AlB3N4 (space group P-4m2), +1.2% biaxial strain in the (001) plane by HSE06 → calculated energy gap 4.79 eV